Calculated properties

Within GGA-PBEsol, a (100)-oriented surface of Pd-Pt-Sn compound PdPtSn8 (#21) (9.6 Å film) is found to have a density of states within about 0.2 eV of the Fermi level of 0.431 states/eV per atom.
Within r2SCAN meta-GGA, a (010)-oriented surface of platinum indium antimonide Pt4InSb (#12) (5.9 Å film) is found to have a density of states within about 0.2 eV of the Fermi level of 0.587 states/eV per atom.
Within r2SCAN meta-GGA, a (11-20)-oriented surface of copper zinc sulfide CuZnS2 (#156) (9.4 Å film) is found to have a density of states within about 0.2 eV of the Fermi level of 0.535 states/eV per atom.
The (11-20) surface of NbSiC2 (P63mc) (4.8 Å film) was studied in GGA-PBE, where its density of states within about 0.2 eV of the Fermi level equals 0.228 states/eV per atom.